Calculated properties

Within r²SCAN+rVV10, the reaction Mn(EtCp)2 → C14H17Mn* + H* (by C-H scission; Mn(EtCp)2 = bis(ethylcyclopentadienyl)manganese) on bare ruthenium(0001) (surface cell area 1.01 nm²) (remark: crowded by its periodic images) is found to have a qB(reacting Ru, TS) from Bader charge analysis of 0.10 e, a qB(reacting C, TS) from Bader charge analysis of -0.26 e and a qB(reacting H, TS) from Bader charge analysis of -0.04 e.